Computed values

We ran HSE06 hybrid DFT on HfW2RuO8 in Cmm2 and found that its calculated band-gap energy is 0.00 eV.